First-principles data

Compound & Symmetry & Method & Density of states within about 0.2 eV of the Fermi level [states/eV per atom] & Mean Fermi velocity [10⁵ m/s] & Spin polarisation near the Fermi level [%] & Largest spin moment on one atom [μB] \\
\hline
Ni$_3$Ga intermetallic & Pm$\bar{3}$m, No. 221 & LAK & 0.464 & 3.192 & -43.28 & 0.435 \\